Calculated properties

* VSeCl (C2/m): HSE06 hybrid DFT calculated single-layer band gap 1.82 eV
* rutile GeO2 (P42/mnm), Ge vacancy: HSE06 hybrid DFT (remark: v_Ge(0) can rearrange into a lower defect; the host may rearrange around v_Ge(0); v_Ge can rearrange into a lower defect; shallow levels aren't counted) highest stable charge state 0 e
* Ca2Al2Hf2O9 (Pbcn), La on Ca's site, in the growth that favours it most: r2SCAN with HSE06 band edges (remark: further charges may be stable) formation energy at the VBM for charge state +1 -4.31 eV
* cesium fluorosulfate (100) surface (P21/c), terminated by O over O and CsS: r2SCAN meta-GGA calculated surface band gap 6.16 eV
* alpha-Ga4GeO8, oxygen self-interstitial: r2SCAN with HSE06 band edges ZPL (e⁻ capture at q = +1) 2.76 eV, lattice relaxation energy for electron capture by the +1 charge state 2.04 eV
* boron arsenide, interstitial tungsten diffusion, zinc-blende, neutral charge state: RPA+ on HSE06's orbitals (remark: In r2SCAN the search met a form with two or more host atoms on other elements' sites, 2.8 eV under the path's top; r2SCAN's value in the smaller cell, where this and the later corrections are taken, differs from the larger cell's by 0.29 eV; this method missed its lab check) three-dimensional diffusion barrier 3.39 eV
* CuRhSiS4 (011) surface (Imma), terminated by half a plane of Rh over Cu, from the bulk band edges: r2SCAN meta-GGA VBM depth below vacuum 4.81 eV
* Ca3B2N4 (Pnnm), calcium vacancy, at (0, 0, 0) on Wyckoff site 2a, growth optimized to form this defect: r2SCAN with HSE06 band edges (remark: further charges may be stable) formation energy at the VBM for charge state -1 5.42 eV, formation energy at the VBM for charge state -2 6.15 eV
* TiSn9O20 (C2/m), (010) surface, ending in 5 O over TiSn9O10, from the bulk band edges: HSE06 hybrid DFT electron affinity χ 5.77 eV
* lithium copper tungsten oxide Li2CuW2O8 (P-1), (101) slab, terminated by O over Li: r2SCAN meta-GGA m_loc of the uppermost Cu sites 0.67 μB
* C-type lanthana (110) surface, terminated by La4O6 over LaO2, from the bulk band edges: HSE06 hybrid DFT electron affinity χ 0.10 eV [experiment: La2O3 (P-3m1): electron affinity 1.9 eV]
* Ba4Sb2SiSe11 (010) surface (Cmc21), terminated by Se over Se, from the bulk band edges: HSE06 hybrid DFT VBM depth below vacuum 5.20 eV
* K2CdO2 (Pbcn): r2SCAN with HSE06 band edges (remark: only lower bounds) p-type pinning level above the valence band edge 0.40 eV, n-type pinning energy below the conduction band minimum -0.51 eV
* bismuth gallium sulfide BiGa2S4 (P4/nnc), fluorine at the sulfur position: r2SCAN with HSE06 band edges (remark: further charges may be stable) (−/+) thermodynamic transition level above the valence band edge 2.13 eV, (−/+) thermodynamic transition level below the conduction band edge 1.17 eV
* InSiO3 (P-31m), indium vacancy, at the chemical potential limit most favorable to the defect: r2SCAN with HSE06 band edges defect formation enthalpy with the Fermi energy at midgap 5.61 eV
* intermetallic YCuAl (11-21) surface (P-62m), terminated by Al over Cu: r2SCAN meta-GGA work function Φ 4.04 eV